{"formula": "magnesium cadmium telluride (Mg4CdTe5)", "sg": "R3m", "xc": "GGA-PBE", "average volume per atom [Å³/atom]": 35}